Calculated properties

At the r2SCAN+rVV10 level, Cs1 Cu1 Te3 Th1 (Cmcm, no. 63) shows a shear modulus of 15 GPa and a Young's modulus of 37 GPa.
According to r2SCAN+rVV10, a (201) slab of Sn1 Te27 Zn26 (Cm, no. 8) has a surface energy of 0.5 J/m².
According to r²SCAN, HfZr2WC4 (R-3m) has a formation energy of -0.8 eV per atom.
At the r²SCAN level, L12 TiRh3 shows a formation energy of -0.7 eV per atom.
At the r²SCAN level, K1 La1 Na1 Nb1 O5 (P4/nmm, no. 129) shows a theoretical least direct gap of 4.12 eV.
According to r²SCAN, Ge1 Ni2 Zn1 (Fm-3m, no. 225) has a density of 8.99 g/cm³, a cohesive energy of 3.86 eV/atom and a states at Fermi level of 0.444 per eV per atom.
At the r²SCAN level, Mn6 Na1 O18 Sr5 (Cmc2_1, no. 36) shows a density of 5.20 g/cm³, an energy above competing phases of 44 meV/atom, a cohesive energy of 5.14 eV/atom and a states at Fermi level of 0.50 per eV per atom.
At the r²SCAN level, the (001) surface of Ruddlesden-Popper Sr2TiO4 (I4/mmm) shows an ionization energy of 4.2 eV.